amorphous GaZnO_x (Ga/Zn = 5/1), Ga atom (neighbours O at 1.83, 1.83 and 1.89 Å; nearest metal Ga at 3.03 Å; 1.91 Å from the defect) with the most spin in its sphere at an O vacancy (charge +1; the missing O was bonded to 3 Ga; nearest metals Ga at 1.8 Å, Ga at 1.9 Å, Ga at 2.5 Å, Zn at 3.1 Å and Ga at 3.4 Å); LAK on r²SCAN geometries (remark: a learned potential made the glass; this form is never the stable one in HSE06); integrated s spin density within the atom's PAW sphere: 0.100 electrons; on-site p spin magnetisation within the PAW radius: 0.099 electrons; d-projected spin population within the atomic PAW sphere: 0.006 electrons
amorphous InGaZnO4, Zn atom (neighbours O at 1.88, 1.92, 1.96 and 2.02 Å; H at 1.98 Å; nearest metal Zn at 3.04 Å; 1.98 Å from the defect) at interstitial H (charge 0; as H on metal; nearest metals Zn at 2.0 Å, Ga at 2.3 Å, Ga at 2.5 Å, Zn at 2.6 Å and Zn at 2.7 Å); r2SCAN (remark: a learned potential made the glass; the structure isn't a minimum in HSE06; this form is never the stable one in HSE06); integrated s spin density within the atom's PAW sphere: -0.011 electrons; on-site p spin magnetisation within the PAW radius: -0.006 electrons; d-projected spin population within the atomic PAW sphere: 0.053 electrons
amorphous GaZnO_x (Ga/Zn = 2/1), Ga atom (neighbours O at 1.77, 1.83 and 1.83 Å; H at 1.73 Å; nearest metal Zn at 2.73 Å; 1.73 Å from the defect) at an O vacancy holding two H (charge +1; as two H on metals; the missing O was bonded to 2 Ga and 1 Zn; nearest metals Zn at 1.8 Å, Ga at 1.9 Å, Ga at 2.2 Å, Ga at 3.0 Å and Ga at 3.3 Å); HSE06 on r²SCAN geometries (remark: a learned potential made the glass; the structure isn't a minimum in HSE06; this form is never the stable one in HSE06); integrated s spin density within the atom's PAW sphere: -0.001 electrons; on-site p spin magnetisation within the PAW radius: 0.028 electrons; d-projected spin population within the atomic PAW sphere: 0.022 electrons
non-crystalline In–Ga–Zn oxide with [In]:[Ga]:[Zn] = 10:1:1, Ga atom (neighbours O at 1.80, 1.83 and 1.84 Å; nearest metal Ga at 3.06 Å; 1.93 Å from the defect) with the most spin in its sphere at an O vacancy (charge +1; the missing O was bonded to 2 Ga and 1 Zn; nearest metals Ga at 1.8 Å, Ga at 1.9 Å, Zn at 2.1 Å, Ga at 3.2 Å and In at 3.5 Å); HSE06 on r²SCAN geometries (remark: a learned potential made the glass; it may ionize in a larger cell; this form is never the stable one in HSE06); integrated s spin density within the atom's PAW sphere: 0.038 electrons; on-site p spin magnetisation within the PAW radius: 0.058 electrons; d-projected spin population within the atomic PAW sphere: 0.014 electrons
non-crystalline In–Ga–Zn oxide with [In]:[Ga]:[Zn] = 1:2:1, In atom (neighbours O at 2.03, 2.11, 2.14, 2.20 and 2.36 Å; nearest metal Ga at 3.15 Å; 2.75 Å from the defect) at an O vacancy (charge +1; the missing O was bonded to 3 In; nearest metals In at 2.0 Å, In at 2.2 Å, In at 2.8 Å, Ga at 3.3 Å and Ga at 3.9 Å); HSE06 on r²SCAN geometries (remark: a learned potential made the glass; this form is never the stable one in HSE06); integrated s spin density within the atom's PAW sphere: 0.003 electrons; on-site p spin magnetisation within the PAW radius: 0.000 electrons; d-projected spin population within the atomic PAW sphere: 0.000 electrons
amorphous GaZnO_x (Ga/Zn = 1/1), Zn atom (neighbours O at 1.96, 1.96 and 1.99 Å; nearest metal Zn at 2.95 Å; 1.91 Å from the defect) with the most spin in its sphere at an O vacancy (charge +1; the missing O was bonded to 2 Ga and 1 Zn; nearest metals Zn at 1.9 Å, Ga at 2.1 Å, Ga at 2.3 Å, Ga at 3.2 Å and Zn at 3.2 Å); HSE06 on r²SCAN geometries (remark: a learned potential made the glass; it may ionize in a larger cell; this form is never the stable one in HSE06); integrated s spin density within the atom's PAW sphere: 0.098 electrons; on-site p spin magnetisation within the PAW radius: 0.055 electrons; d-projected spin population within the atomic PAW sphere: -0.003 electrons
non-crystalline In–Ga–Zn oxide with [In]:[Ga]:[Zn] = 3:2:1, O atom (neighbours Ga at 1.84 Å (which has 3 O), In at 2.05 Å (6 O), In at 2.28 Å (6 O); 3.01 Å from the defect) at an O vacancy (charge +1; the missing O was bonded to 2 In, 1 Ga and 1 Zn; nearest metals Ga at 2.0 Å, Zn at 2.5 Å, In at 2.7 Å, In at 3.1 Å and In at 3.6 Å); HSE06 on r²SCAN geometries (remark: a learned potential made the glass; it may ionize in a larger cell; this form is never the stable one in HSE06); integrated s spin density within the atom's PAW sphere: 0.007 electrons; on-site p spin magnetisation within the PAW radius: 0.035 electrons
non-crystalline In–Ga–Zn oxide with [In]:[Ga]:[Zn] = 1:1:2, In atom (neighbours O at 2.11, 2.11, 2.11 and 2.17 Å; nearest metal Zn at 3.07 Å; 2.05 Å from the defect) with the most spin in its sphere at an O vacancy (charge +1; the missing O was bonded to 1 In, 1 Ga and 2 Zn; nearest metals Zn at 1.8 Å, In at 2.0 Å, Zn at 2.3 Å, Ga at 2.5 Å and Zn at 3.2 Å); r2SCAN (remark: a learned potential made the glass; it may ionize in a larger cell; this form is never the stable one in HSE06); integrated s spin density within the atom's PAW sphere: 0.073 electrons; on-site p spin magnetisation within the PAW radius: 0.038 electrons; d-projected spin population within the atomic PAW sphere: 0.010 electrons
non-crystalline In–Ga–Zn oxide with [In]:[Ga]:[Zn] = 2:1:2, In atom (neighbours O at 2.06, 2.06, 2.20, 2.23 and 2.28 Å; nearest metal Zn at 2.98 Å; 7.25 Å from the defect) at an O vacancy holding one H (charge 0; as H on metal; the missing O was bonded to 2 In and 2 Zn; nearest metals Zn at 1.9 Å, In at 2.1 Å, In at 2.3 Å, Zn at 2.4 Å and Ga at 2.7 Å); HSE06 on r²SCAN geometries (remark: a learned potential made the glass; it may ionize in a larger cell; this form is never the stable one in HSE06); integrated s spin density within the atom's PAW sphere: 0.003 electrons; on-site p spin magnetisation within the PAW radius: 0.001 electrons; d-projected spin population within the atomic PAW sphere: 0.000 electrons
amorphous Ga-Zn oxide (Ga:Zn = 1:2), Zn atom (neighbours O at 1.87, 1.87, 1.99 and 2.38 Å; nearest metal Zn at 2.75 Å; 4.68 Å from the defect) at an O vacancy (charge +1; the missing O was bonded to 1 Ga and 2 Zn; nearest metals Ga at 1.9 Å, Zn at 2.2 Å, Zn at 2.3 Å, Zn at 3.3 Å and Zn at 3.4 Å); r2SCAN (remark: a learned potential made the glass; this form is never the stable one in HSE06); integrated s spin density within the atom's PAW sphere: 0.007 electrons; on-site p spin magnetisation within the PAW radius: 0.004 electrons; d-projected spin population within the atomic PAW sphere: 0.001 electrons
amorphous Ga-Zn oxide (Ga:Zn = 1:5), Zn atom (neighbours O at 1.91 and 1.91 Å; nearest metal Zn at 2.61 Å; 2.23 Å from the defect) with the most spin in its sphere at an O vacancy holding one H (charge 0; as H on metal; the missing O was bonded to 4 Zn; nearest metals Zn at 1.7 Å, Zn at 2.1 Å, Zn at 2.2 Å, Zn at 2.7 Å and Ga at 3.2 Å); LAK on r²SCAN geometries (remark: a learned potential made the glass; it may ionize in a larger cell; this form is never the stable one in HSE06); integrated s spin density within the atom's PAW sphere: 0.118 electrons; on-site p spin magnetisation within the PAW radius: 0.058 electrons; d-projected spin population within the atomic PAW sphere: -0.001 electrons
amorphous InZnO_x (In/Zn = 1/3), In atom (neighbours O at 2.04, 2.11, 2.13, 2.14 and 2.44 Å; nearest metal Zn at 3.06 Å; 2.52 Å from the defect) at an O vacancy (charge +1; the missing O was bonded to 2 In and 2 Zn; nearest metals In at 2.0 Å, Zn at 2.4 Å, In at 2.5 Å, Zn at 2.7 Å and Zn at 2.8 Å); HSE06 on r²SCAN geometries (remark: a learned potential made the glass; it may ionize in a larger cell; this form is never the stable one in HSE06); integrated s spin density within the atom's PAW sphere: 0.007 electrons; on-site p spin magnetisation within the PAW radius: 0.003 electrons; d-projected spin population within the atomic PAW sphere: 0.002 electrons
non-crystalline In–Ga–Zn oxide with [In]:[Ga]:[Zn] = 3:1:1, In atom (neighbours O at 2.14, 2.16, 2.19, 2.22, 2.26 and 2.27 Å; nearest metal In at 3.04 Å; 3.77 Å from the defect) at an O vacancy holding one H (charge 0; as H on metal; the missing O was bonded to 3 In; nearest metals In at 2.0 Å, In at 2.1 Å, In at 2.1 Å, Ga at 3.5 Å and In at 3.8 Å); HSE06 on r²SCAN geometries (remark: a learned potential made the glass; it may ionize in a larger cell; this form is never the stable one in HSE06); integrated s spin density within the atom's PAW sphere: 0.003 electrons; on-site p spin magnetisation within the PAW radius: 0.001 electrons; d-projected spin population within the atomic PAW sphere: 0.001 electrons
amorphous InGaO_x (In/Ga = 1/1), H atom (neighbours In at 1.85 Å (which has 4 O), In at 1.94 Å (4 O); nearest O at 2.70 and 2.71 Å) at an O vacancy holding one H (charge 0; as H on metal; the missing O was bonded to 3 In; nearest metals In at 1.9 Å, In at 2.1 Å, Ga at 3.2 Å, In at 3.3 Å and In at 3.5 Å); r2SCAN (remark: a learned potential made the glass; it may ionize in a larger cell; this form is never the stable one in HSE06); integrated s spin density within the atom's PAW sphere: 0.002 electrons
amorphous In-Zn oxide (In:Zn = 1:2), O atom (neighbours Zn at 2.02 Å (which has 4 O), Zn at 2.03 Å (4 O), In at 2.08 Å (4 O), In at 2.29 Å (6 O); 5.34 Å from the defect) at an O vacancy (charge +1; the missing O was bonded to 2 In and 2 Zn; nearest metals Zn at 2.1 Å, Zn at 2.2 Å, In at 2.3 Å, In at 2.6 Å and Zn at 3.3 Å); HSE06 on r²SCAN geometries (remark: a learned potential made the glass; it may ionize in a larger cell; this form is never the stable one in HSE06); integrated s spin density within the atom's PAW sphere: 0.005 electrons; on-site p spin magnetisation within the PAW radius: 0.053 electrons
amorphous In-Ga oxide (In:Ga = 1:5), Ga atom (neighbours O at 1.84, 1.85, 1.86 and 1.87 Å; nearest metal Ga at 3.07 Å; 4.65 Å from the defect) at an O vacancy (charge +1; the missing O was bonded to 1 In and 2 Ga; nearest metals Ga at 1.5 Å, Ga at 2.0 Å, In at 2.5 Å, Ga at 3.3 Å and Ga at 3.6 Å); HSE06 on r²SCAN geometries (remark: a learned potential made the glass; this form is never the stable one in HSE06); integrated s spin density within the atom's PAW sphere: 0.002 electrons; on-site p spin magnetisation within the PAW radius: 0.001 electrons; d-projected spin population within the atomic PAW sphere: 0.001 electrons